Computed values

r2SCAN ΔSCF run on amorphous In-Ga-Zn-O (In:Ga:Zn = 2:1:1), O atom (neighbours Ga at 1.84 Å (which has 4 O), Zn at 2.19 Å (4 O), In at 2.26 Å (5 O), In at 2.35 Å (5 O); 2.91 Å from the defect) at an O vacancy (charge 0; the missing O was bonded to 2 In, 1 Ga and 1 Zn; nearest metals Ga at 1.7 Å, In at 2.0 Å, In at 2.2 Å, Zn at 2.2 Å and Zn at 3.1 Å) (remark: not checked against measurements; a learned potential made the glass; it may ionize in a larger cell) finished: XPS chemical shift ΔE_b of the O 1s level relative to its mean in the defect-free film = 0.20 eV
r2SCAN+rVV10 run on a-Al2O3 slab with 7.2 surface OH per nm², reaction Zr(NMe2)4 → Zr(NMe2)3* + NMe2* (Zr(NMe2)4 = tetrakis(dimethylamido)zirconium), 1.11 nm² of surface per supercell (remark: crowded by its periodic images; one patch of a glass that a learned potential made; other bonds change too; the saddle may be that of another motion; the slab has a lower form) finished: q_B(reacting O, TS) from Bader charge analysis = -1.50 e, q_B(reacting Al, TS) from Bader charge analysis = 2.58 e, q_B(reacting Zr, TS) from Bader charge analysis = 2.38 e, q_B(reacting N, TS) from Bader charge analysis = -1.39 e
LAK on r2SCAN geometries run on underdense amorphous InGaZnO4 of density 5.24 g/cm³, O atom (bonded to 2 In and 1 Zn; 2.77 Å from the defect) at an O vacancy holding two H (charge 0; as two H on metals; the missing O was bonded to 1 In, 1 Ga and 1 Zn; nearest metals Ga at 1.7 Å, Zn at 1.8 Å, In at 2.7 Å, Zn at 2.8 Å and In at 3.5 Å) (remark: such values missed their lab check; a learned potential made the glass; the sign means little, as η is near 1) finished: electric quadrupole coupling constant C_Q of the O-17 nucleus = -5.33 MHz
RPBE ΔSCF on r2SCAN+rVV10 geometries run on Mo(110), with half a layer of O in threefold hollows (2×1), Cl atom (in Cl3Hf; bonded to Hf, and to Mo of the surface) of the adsorbed product of the step HfCl4 → HfCl3* + Cl*, coverage 0.89 per nm² (remark: its lab check passed, but had no case like this; the product may have lower forms) finished: Cl 2p3/2 core-electron binding energy (CEBE) from E_F on a scale anchored to one measured line = 199.15 eV
r2SCAN run on interstitial hydrogen in amorphous gallium zinc oxide (Ga:Zn = 2:1), charge +1, hydroxyl configuration, O coordinated to Ga at 1.84 Å and Zn at 1.89 Å, second-nearest O to H at 1.74 Å (remark: a learned potential made the glass; this method's wavenumbers just missed their lab check) finished: O-H stretching mode frequency (harmonic) = 3264 1/cm, interatomic distance of the O–H bond = 0.987 Å, q_Bader(H) = 0.64 e
r2SCAN run on Si dangling bond (three Si back bonds) near the interface of ZrO2/SiO2/Si(001), in the silicon layer, 0.7 Å away from interface 4 with SiO2, bottom (001) face (remark: one site in one model; a lower electronic state wasn't relaxed; the same calculation in HSE06 failed its lab check) finished: defect effective U parameter centered on charge state 0 = 0.74 eV
ωB97M-V//r2SCAN+rVV10 run on silanol-terminated SiO2(101) in the α-cristobalite structure, α_OH = 4.9 OH/nm² (single silanols only), reaction O-Hf(NEtMe)(OH)2* + H2O → O-Hf(OH)3* + HNEtMe (co-reactant's ligand exchange; following O-H* + Hf(NEtMe)4 → O-Hf(NEtMe)3* + HNEtMe and then O-Hf(NEtMe)3* + H2O → O-Hf(NEtMe)2(OH)* + HNEtMe and then O-Hf(NEtMe)2(OH)* + H2O → O-Hf(NEtMe)(OH)2* + HNEtMe; the grafted Hf is bonded to one O and one OH of the surface), slab model with a 1.63 nm² lateral cell (remark: not checked against measurements) finished: adsorption energy before reaction, E(adsorbed) − E(separated) = -0.73 eV, energy of reaction between isolated reactants and isolated products = -0.57 eV, reaction energy to the adsorbed product state, referenced to the separated reactants, before desorption = -1.68 eV, energy required to desorb the gaseous product = 1.12 eV
HSE06 run on 4H-SiC in P63mc, Cu on Si's site, 4H polytype, charge -1, spin 1, on the hexagonal site of Si, about C3v symmetry, nucleus: C with 4 Si at 1.88 to 1.89 Å, 4.8 Å from the atom with the most spin, mean of 3 alike (remark: not fully relaxed) finished: smallest-magnitude principal value of the ¹³C hyperfine tensor = 1.67 MHz, A(¹³C) principal value (second largest in magnitude) = 1.77 MHz, ¹³C hyperfine principal value A_zz (largest in magnitude) = 4.39 MHz, core spin-polarisation contribution to the ¹³C Fermi contact term = -0.80 MHz
scalar-relativistic r2SCAN run on free pair of neutral calcium and cesium atoms, lowest-energy state found, ratio of the interatomic potential to the unscreened nuclear repulsion (remark: not checked against measurements) finished: screening function at an interatomic distance of 3.25 Å = 6.52e-05, screening function at an interatomic distance of 3.5 Å = 3.16e-05, screening function at an interatomic distance of 3.75 Å = 9.14e-06, screening function at an interatomic distance of 4 Å = -3.23e-05
RPBE//r2SCAN+rVV10 run on otherwise H-covered In0.5Ga0.5P(001)-2×2, reaction CH3* → CH3(g) (desorption of a radical) at a surface P atom, one H on each dimer, a neighbouring P bears H, 1.28 nm² cell (remark: not checked against measurements; one random arrangement of the alloy) finished: desorption reaction energy = 2.73 eV
HISS run on monoclinic HfO2 in P21/c, carbon interstitial defect (C_i), net spin moment: 1 μB for charge -1, 0 μB for charge -2, metastable defect configuration for charge -1 (remark: one charge is never the lowest (negative U); the host also self-traps holes; from an extrapolated curve; such barriers missed their lab check, and real ones can be far lower) finished: classical hole-capture energy barrier from the crossing of the configuration-coordinate curves, initial charge -2 = 2.10 eV
HSE06 on r2SCAN geometries run on amorphous In-Ga-Zn oxide (In:Ga:Zn = 2:1:2), O atom (bonded to 1 In, 1 Ga and 2 Zn; 3.11 Å from the defect) at interstitial H (charge -1; as H on metal; nearest metals Zn at 1.6 Å, Ga at 1.8 Å, In at 3.0 Å, Zn at 3.5 Å and In at 3.5 Å) (remark: such values missed their lab check; a learned potential made the glass; usually not the lowest form at this charge; includes a lasting rearrangement of the glass) finished: electric quadrupole coupling constant C_Q of the O-17 nucleus = -1.74 MHz
HSE06 on r2SCAN+rVV10 geometries run on layered hexagonal (held flat) GaN with Er on 41.7% of the cation sites, stress-free, one quasi-random Ga28Er20N48 cell (remark: not checked against measurements) finished: relative energy with respect to the wurtzite phase = 189.8 meV per formula unit
optB88-vdW//rev-vdW-DF2 run on surface decomposition of SiF3* to SiF2* + F* on the Si termination of tetragonal-phase WSi2(112) (remark: the same calculation in rev-vdW-DF2 missed its lab check; the saddle has no imaginary mode on a rigid slab) finished: forward activation barrier from the adsorbed reactant = 0.46 eV
r2SCAN+rVV10 run on fluorinated wurtzite ZnO(10-10), with 11.9 F per nm², reaction Zn* + N2H4(g) → Zn(N2H4)* at a top Zn atom (originally bonded to 4 F and 1 O), 1.34 nm² cell (remark: not checked against measurements; the surface is metastable, as it has a lower form) finished: ligand uptake energy (negative = exothermic) = -1.55 eV
r2SCAN with HSE06 band edges run on beta-Si3N4 in P63/m, Ag on Si's site, in the growth that favours it most, with chemical potentials relative to the elements of 0 eV for Ag and -1.6 eV for Si (remark: not converged with the cell's size; an unsure finite-size correction; not checked against measurements) finished: ΔE_f(q = -3) with the Fermi energy at the VBM = 15.90 eV
scalar-relativistic LDA run on free pair of neutral gold and thallium atoms, lowest-lying state found, measured from the free-atom dissociation limit (remark: not checked against measurements; lacks spin-orbit coupling, which matters here) finished: E_int at R = 2 Å = 0.723 eV, E_int at R = 2.2 Å = -2.424 eV, E_int at R = 2.4 Å = -3.540 eV
r2SCAN+rVV10 run on unsupported 8-cation-layer Hf0.5Zr0.5O2 (100) slab cleaved from the tetragonal P42/nmc phase, indexing basis (a, b, c) = (3.6, 3.6, 5.2) Å, interleaved Hf and Zr planes, ε_∥ = +3% (biaxial), both faces bare (remark: not checked against measurements; it may have no barrier to the lower form; only metastable) finished: surface excess stress parallel to the cell edge of length 5.34 Å (positive values indicate tension) = 1.05 N/m, tension-positive surface stress at right angles to the cell's 5.34 Å side = 0.63 N/m, absolute in-plane shear surface stress parallel to the 5.34 Å cell edge = 0.74 N/m
PBEsol ΔSCF on r2SCAN geometries run on β-Ga2O3 in C2/m, F on O's site, charge +1, on the O site with 3 Ga at 1.84 to 1.94 Å, atom: O with 4 Ga at 1.90 to 2.06 Å, 2.7 Å from the defect (remark: such values missed their lab check) finished: O 1s BE shift referenced to the same crystallographic site in the pristine host = 0.62 eV, O 1s binding energy minus its site-averaged value in the defect-free lattice = 0.73 eV
LAK on r2SCAN geometries run on a-InZnO (In:Zn = 1:5), Zn atom (bonded to 3 O; to 4 O without the defect; 3.06 Å from the defect) at an O vacancy holding one H (charge -1; as H on metal; the missing O was bonded to 1 In and 3 Zn; nearest metals Zn at 1.8 Å, Zn at 2.2 Å, In at 2.3 Å, Zn at 2.5 Å and Zn at 3.1 Å) (remark: such values missed their lab check; a learned potential made the glass; it may ionize in a larger cell; metals trap two of the electrons, and in HSE06 such forms are almost never as stable as charge +1) finished: C_Q (e²qQ/h) of ⁶⁷Zn = 43.8 MHz
TASK on r2SCAN geometries run on ZnO:Ge (P63mc, [Ge] = 1.2×10²¹ cm⁻³, 2.78% of Zn sites), periodic dopants in the neutral charge state, lattice vectors of the r2SCAN-relaxed undoped host, spin-orbit effects omitted (remark: not checked against measurements) finished: band velocity at E_F normalised to the undoped value after correction for band folding by the dopant array = 0.99, band-unfolding weight on the Fermi surface = 89 %, fraction of the band's weight on germanium at the Fermi surface = 4.9 %, site-projected band weight at the Fermi surface (replaced atom, before doping) = 1.2 %
RPBE//r2SCAN+rVV10 run on 2×1 reconstruction of the clean Si(001) surface, reaction AsH2C(CH3)3(g) → AsHC(CH3)3* + H* (dissociative adsorption) at the two atoms of one dimer (bare Ge and bare Ge), slab model with a 2.36 nm² lateral cell (remark: not checked against measurements) finished: adsorption energy before reaction, E(adsorbed) − E(separated) = -0.44 eV, reaction energy with the separated reactants as the zero of energy, to the product = -0.75 eV
ωB97M-V//ωB97X-D3(BJ) run on gaseous AsH2(NHMe), name: (methylamino)arsine (remark: not checked against measurements) finished: VIE = 9.12 eV, AIE = 8.23 eV
ωB97M-V//ωB97X-D3(BJ) run on gas-phase dissociation AsH2(SMe)⁺ → AsH2 + SMe⁺ (remark: not checked against measurements) finished: 0 K dissociation energy = 3.01 eV